Within PBEsol, MnN2O6 (Pa-3) (+2% uniaxial strain along [111], other dimensions held) (remark: doubtful) is found to have a CBM effective mass of 2.93 m₀. Within LDA, ScInGa2O6 (R3) (-1.5% biaxial strain in the (0001) plane) is found to have an average in-plane stress (tensile positive) of -6.410 GPa. Within HSE06, glaserite-type Cr₂NaK₃O₈ is found to have a calculated band gap of 4.24 eV. Within PET-MAD-S 1.6 (machine-learned potential), GaSc₆N₇ (Immm) (+1% biaxial strain in the (100) plane, other dimensions held) is found to have an energy difference ΔE with respect to the unstrained lattice of 3.443 meV per atom and an average in-plane stress (tensile positive) of 4.880 GPa.